Calculated properties

| Crystal | Space group | System | Method | Remark | Electron capture barrier E<sub>b</sub> (classical, CCD, initial charge state q = +1) [eV] | Marcus-theory energy barrier to electron capture, initial charge +1 [eV] |
|---|---|---|---|---|---|---|
| monoclinic hafnium oxide | #14 | carbon interstitial defect (C<sub>i</sub>), total spin moment of 1 μB in the +1 charge state and 0 μB in the 0 charge state | HISS | such barriers missed their lab check, and real ones can be far lower | 0.05 | 0.05 |